First-principles data

DD-PBE0 on HSE06 geometries run on GaAs, O at the As position neighboring Te at the As position (O_As–Te_As), charge +1, spin 1/2, about C1 symmetry, nucleus: As with 4 Ga at 2.42 to 2.46 Å, 2.46 Å from the atom with the most spin (remark: this charge is never the stable one) finished: quadrupole coupling eQVzz/h of ⁷⁵As = -18.9 MHz, net spin on the atom (in its Voronoi cell) = 0.051 electrons